Calculations on a sheet of In2SeS (P63mc) (2 layers) with DFT (LDA) (remark: doubtful) yield an IP of 5.8 eV.

With DFT-PBEsol, we obtain for the (100) facet of TiSi (titanium monosilicide) (Cmmm, no. 65) (7.3 Å thick film) a theoretical E_gap of 0.0 eV. Measurements on bulk TiSi (Pnma) find a band gap of 0 eV (metallic, no gap).

Calculations on the V_Cd⁰ defect in a sheet of ordered Mg₀.₅Cd₀.₅Cl₂ (24-atom supercell) with HSE03 yield a conduction band minimum below the vacuum level of 5.5 eV.

With r2SCAN+D3(BJ)-ATM, we obtain for a sheet of Li3AlGa2S6 (C2) (1 layer) a theoretical E_gap of 3.2 eV.